Calculated properties

Calculations on NO adsorbed on CH2CHCH2-precovered Rh(111) with 3.0 CH2CHCH2 per nm² (supercell area of 1.01 nm²) with rev-vdW-DF2 yield a nearest surface Rh distance from adsorbate N of 2.01 Å and a length of the N–O bond in the adsorbed state of 1.23 Å.